r²SCAN run on GaCoCr4Si2 [I4/mcm, no. 140] finished: cell volume per atom = 12.9 Å3/atom
r²SCAN run on Ga3BiS6 [R3, no. 146] finished: ρ = 4.01 g/cm3, decomposition energy ΔEd (compound minus competing phases) = 86 meV per atom, atomization energy per atom = 3.48 eV/atom
PBEsol, harmonic run on LaNiO3 [R-3c], element: Ni finished: softest optical mode frequency at q = 0 in GGA-PBEsol (negative if unstable) = 72 1/cm, ω_max(Γ) (PBEsol, no NAC) = 602 1/cm, PBEsol frequency of the softest cell-doubling mode (negative values denote imaginary modes) = 63 1/cm, most negative imaginary-mode wavenumber calculated with the PBEsol functional (0 if none) = 0 1/cm, upper edge of the PBEsol phonon spectrum = 602 1/cm, PBEsol mean phonon frequency ⟨ω⟩ = 293 1/cm
HSE06 run on Bi3Tl2O4Br3 [P4/mmm, no. 123] finished: calculated energy gap = 2.18 eV
r²SCAN+rVV10 run on HgAgSI [Pna2_1, no. 33] finished: magnetic moment = 0.00 μB/atom
GGA-PBE run on Ca2ScAlO5 [Ima2] finished: ρ = 3.30 g/cm3, decomposition energy ΔEd (compound minus competing phases) = 39 meV per atom, atomization energy per atom = 6.12 eV/atom
GGA-PBE run on FeZr3B5 [Amm2, no. 38] finished: cell volume per atom = 11.2 Å3/atom
GGA-PBE run on AuPdKCs2 [P6_3/mmc, no. 194] finished: formation energy from the elements = -0.06 eV/atom